DFT results

Q: What does HSE06 give for strontium metatantalate [Pnma]?
A: The ε(0) is 49.0.
When SrTa2O6 (phase not stated) is measured, the static permittivity is 110.

Q: What does HSE06 give for Sn2GeO4 [P21/c]?
A: The net magnetization is 0.00 Bohr magnetons per atom.

Q: What does r²SCAN+rVV10 give for the (201) surface of Mo3Ga3Si2As [C2]?
A: The workfunction is 4.56 eV.

Q: What does r²SCAN give for Hf3NiSb7 [Pnma]?
A: The ρ is 9.69 g/cm^3, the energy above the lowest-energy combination of other phases is 29 meV atom⁻¹, the cohesive energy (E_coh) is 4.20 eV/atom and the electronic density of states at the Fermi level N(EF) is 0.27 per eV per atom.